kotulskite (PdTe) (P63/mmc) was studied in r2SCAN meta-GGA, where its computed band gap equals 0.00 eV. In the lab, it shows a band gap of 0 eV (NiAs type, a metal, no gap).